Calculated properties

r²SCAN run on Ga-Zn-O in the amorphous phase (Ga:Zn at. ratio 1:5), Zn atom (bonded to 3 O and 1 H; to 4 O without the defect; 1.80 Å from the defect) at interstitial H (charge -1; as H on metal; nearest metals Zn at 1.6 Å, Zn at 1.8 Å, Zn at 2.6 Å, Ga at 2.9 Å and Zn at 3.2 Å) (remark: such values missed their lab check; a learned potential made the glass; usually not the lowest form at this charge) finished: quadrupole coupling C_Q of ⁶⁷Zn = 41.9 MHz, field-gradient asymmetry η = 0.17
r²SCAN+rVV10 run on AlEt3 adsorbed on bare W(110), coverage 0.88 per nm², intact (remark: at best metastable, as a reacted form is lower in r2SCAN+rVV10) finished: shortest bond from adsorbate C to surface W = 2.44 Å, shortest bond from adsorbate Al to surface W = 2.63 Å, shortest bond from adsorbate H to surface W = 2.15 Å, largest change in Al-C bond length on adsorption = 0.194 Å, largest change in C-H bond length on adsorption = 0.033 Å, largest change in C-C bond length on adsorption = -0.013 Å
ωB97M-V with measured sublimation enthalpies run on reaction Ta(CH3)3Cl2(g) + H2(g) → Ta(s) + 3 CH3(g) + 2 HCl(g) (remark: this method missed its lab check) finished: reaction enthalpy at 298 K = 5.82 eV
HSE06 on r²SCAN geometries run on amorphous InGaZnO4 of low density (4.75 g/cm³), O atom (bonded to 2 Ga and 1 Zn at 1.84 to 1.95 Å), defect-free, quenched sample 5 (remark: such values missed their lab check; a learned potential made the glass) finished: quadrupole coupling C_Q of ¹⁷O = 5.21 MHz
r²SCAN ΔSCF on r²SCAN+rVV10 geometries run on clean (110) surface of molybdenum, surface Mo atom (bonded to 10 Mo, and to Si and Cl of the adsorbate; 0.1 Å above the adsorbate-free surface's top heavy atom; one of 3 alike) beside reacted SiHCl3 (split into SiH (on Mo) and 3 × Cl (on Mo)), coverage 0.89 × 10¹⁴ cm⁻² (remark: its lab check passed, but had no case like this; other products may be lower) finished: core-level Mo 3d5/2 binding energy (from the Fermi level, calibrated to one measured line) = 227.79 eV, core-level Mo 3d5/2 binding-energy shift (relative to the substrate's own line) = -0.10 eV, initial-state part of the Mo 3d5/2 shift (relative to the substrate's own line) = -0.02 eV, final-state (screening) part of the Mo 3d5/2 shift (relative to the substrate's own line) = -0.08 eV
vdW-DF2 run on H2S/NiAl(110), clean surface, non-dissociative adsorption, θ = 1.08 nm⁻² (remark: the same calculation in r2SCAN+rVV10 missed its lab check) finished: adsorption energy (negative if bound) = -0.19 eV
r²SCAN-D4/SMD//B3LYP-D4 with no outer waters and a literature proton hydration energy run on the aqueous equilibrium [Ge(OH)5]⁻ + Cl⁻ + H⁺ ⇌ [GeCl(OH)4]⁻ + H2O (remark: not checked against measurements, and ωB97M-V/SMD's mean absolute error on binding constants is 8.1 log units) finished: log10 of the equilibrium constant at 25 °C = 12.0
ωB97M-V/SMD//B3LYP-D4 run on the aqueous cleavage of the In-Sb bond of InCl2(H2O)-SbH2 (a cluster model of InSb) by HCl, 3 further explicit waters, etchant at 1 mol/L, its parts already together, a path on which the metal first binds the new group (remark: this method missed its lab check; the metal has fewer neighbors than in many solids, so may react far more easily than its film; the metal may hold too few waters; ωB97M-V's barriers on metals are below measured ones) finished: gas-phase electronic part of the Gibbs energy barrier at 25 °C = 145.0 kJ/mol, continuum solvation part of the Gibbs energy barrier at 25 °C = -50.6 kJ/mol, zero-point part of the Gibbs energy barrier at 25 °C = -14.8 kJ/mol, thermal enthalpy part of the Gibbs energy barrier at 25 °C = -1.0 kJ/mol, entropic (-TΔS) part of the Gibbs energy barrier at 25 °C = 0.9 kJ/mol
PBEsol on r²SCAN geometries run on TaC (space group Fm-3m), interstitial Si (remark: not checked against measurements) finished: solution energy (against bulk Si) = 7.27 eV
transition-state theory on rev-vdW-DF2//r²SCAN+rVV10 run on amorphous SiO2 with 4.1 OH per nm², carrying the product of O-H* + MoCp2H2 → O-MoH(C5H5)2* + H2, reaction MoH(C5H5)2* + H2 → MoH2(C5H5)2* + H* (with that H on an atom that held the fragment), 1.45 nm² periodic slab, gas held at 10 Pa (remark: not checked against measurements; a by-product's leaving isn't counted; a product has no bond to the surface, and might desorb; an approximate top, which may be no true saddle; one patch of a glass that a learned potential made; other bonds change too; the precursor's own reaction is doubtful; the product can fall back, so it assumes a further step that takes 1 s; the slab has a lower form) finished: log10 of the net rate per site in s⁻¹, ignoring competing reactions (150 °C) = -10.1, log10 of the net rate per site in s⁻¹, ignoring competing reactions (250 °C) = -9.5, log10 of the net rate per site in s⁻¹, ignoring competing reactions (350 °C) = -9.7, log10 of the net rate per site in s⁻¹, ignoring competing reactions (450 °C) = -9.9
r²SCAN+rVV10//rev-vdW-DF2 run on SiI3OC(CH3)(CHC(CH3)(O))(a) fragmentation to acac(a) + SiI3(a) on (011)-oriented PtSi with a terminating layer of Si (axes chosen so that b < a < c), acac: acetylacetonate (remark: not checked against measurements; a lower, chelated state may have been missed; a pose with a barely broken bond is lower) finished: reaction energy (each species adsorbed separately) = -0.34 eV
LC-ωPBE-D3(BJ)/SMD//B3LYP-D4 with no outer waters run on solution-phase reaction HF + [SnF5(OH)]²⁻ → H2O + [SnF6]²⁻ (solvent: water) (remark: not checked against measurements, and ωB97M-V/SMD's mean absolute error on binding constants is 8.1 log units) finished: log10 of the equilibrium constant at 25 °C = 8.1
B2GP-PLYP-D3(BJ)//ωB97X-D3(BJ) run on the gas-phase dissociative ionization e⁻ + GeH(OMe)2 → Ge(OMe)2⁺ (rearranged) + H + 2 e⁻ (remark: not checked against measurements) finished: thermochemical threshold energy at 0 K = 9.92 eV
optB88-vdW//r²SCAN+rVV10 run on amorphous Al2O3 with 7.2 OH per 100 Å² of surface, reaction [C6H6N]* + WF6 → F* + [C6H6N]WF5 at a full inhibitor layer of aniline (bound by aniline + OH* → C6H6N* + H2O; 4.5 per nm²), less one molecule per cell,, 1.11 nm² surface unit cell (remark: not checked against measurements; from a constrained structure, not a true saddle; one patch of a glass that a learned potential made; the slab has a lower form) finished: transition-state energy (relative to the separated reactants) = 0.57 eV, activation barrier (from the adsorbed state) = 1.40 eV
HSE06 ΔSCF on r²SCAN+rVV10 geometries run on OH-terminated m-HfO2(-111) (terminal OH: 2.3 nm⁻², bridging OH: 2.3 nm⁻²), N atom (in C6H16HfN2; bonded to 2 C and Hf, and to Hf of the surface) of the adsorbed product of the step O-H* + O-Hf(NEtMe)3* → (O)2Hf(NEtMe)2* + HNEtMe (earlier: Hf(NEtMe)4 binds at O-H and loses NEtMe as HNEtMe), coverage 0.76 × 10¹⁴ cm⁻² (remark: not checked against measurements; the product may have lower forms) finished: core-level N 1s binding-energy shift (relative to N bonded to 2 C and Hf in gaseous Hf(NEtMe)4) = -0.19 eV
scalar-relativistic Hartree-Fock run on strontium–indium neutral-atom pair in isolation, collision: head-on, energy: CM frame, electronic state: lowest found (remark: not checked against measurements) finished: distance of closest approach (at 1000 eV) = 0.689 Å, distance of closest approach (at 3000 eV) = 0.484 Å